Simulation summary

BaSrMn2O6 (P-6m2), -2.4% uniaxial strain along [1-100] | PBE (remark: not the ground state) | maximum spin magnetic moment on a single atom: 2.719 μ_B | strain energy: 3.381 meV/atom | longitudinal stress in uniaxial tension (+) or compression (−): -3.189 GPa
Rb4MnNi3F12 (R-3m) | PBE+U | a: 6.030 Å | unit-cell edge length c: 29.77 Å